Formula	Space group	Functional	Formation energy [eV/atom]
Cs2Au3S2I	R-3m	DFT-PBE	-0.77
Ni2MnIrO6	R3	DFT (r2SCAN)	-1.31
K2Fe3Se4	Ibam	DFT (r2SCAN)	-0.83
CaTiF6	Fm-3m	r²SCAN+U	-3.89
RbSnClF2	Cm	rev-vdW-DF2	-2.25
TaCr2C2	Cmcm	DFT (r2SCAN)	-0.08
lithium niobite (LiNbO2)	-	DFT-PBE	-2.39
CuFeSeS	Pna21	DFT (r2SCAN)	-0.44
Ba5Nb4S15	P63/mmc	HSEsol	-1.63
Gd2Co3Ga	R-3m	DFT (r2SCAN)	-0.12
Fe2CoGe	F-43m	DFT-PBE	-0.15
Tb2TaB6	P6/mmm	DFT-PBE	-0.66